DFT results

RPBE//r2SCAN+rVV10 gives the etch step (*Ge)2(*GeH)Ge(SH) + H2O(g) + H2O(g) → (*Ge)2(*GeH)Ge(OH) + H2O(g) + H2S(g) (H2O replacing SH, with a second H2O as the proton's relay) on germanium (100)-(2×1) whose dimers each hold one SH and one hydrogen, with all SH on the same side of the row (the site Ge atom begins bonded to S at 2.26 Å and to Ge at 2.45, 2.46, 2.50 Å, 1.28 nm² lateral cell) (remark: r2SCAN+rVV10 missed its lab check on barriers) a ΔE‡ relative to the adsorbed state of 1.44 eV, an apparent activation barrier relative to the separated reactants of 1.27 eV, an Ea,rev (from the adsorbed products) of 0.16 eV and an overall activation barrier including product desorption (maximum energy increase from any state to a subsequent one) of 1.44 eV.

rev-vdW-DF2//r2SCAN+rVV10 gives the reaction Sn-O-H* + Ti(OMe)4 → Sn-O-Ti(OMe)3* + MeOH (next cycle's ligand exchange; following O-H* + SnCl4 → O-SnCl3* + HCl and then O-SnCl3* + H2O → O-SnCl2(OH)* + HCl and then O-SnCl2(OH)* + H2O → O-SnCl(OH)2* + HCl and then O-SnCl(OH)2* + H2O → O-Sn(OH)3* + HCl; the grafted Sn is bonded to one O and one OH of the surface) on OH-terminated α-cristobalite SiO₂(101) with 4.9 OH nm⁻² as single silanols (lateral cell size 1.63 nm²) (remark: r2SCAN+rVV10 missed its lab check on barriers; a lower path may exist; other bonds change too; the starting surface has a lower form) a transition-state energy above the adsorbed reactants of 0.74 eV, a transition state energy ETS referenced to the non-interacting reactants of -1.07 eV, an Ea,rev (from adsorbed products) of 0.24 eV and an overall Ea (max. rise from any state to a later state, incl. desorption) of 1.49 eV.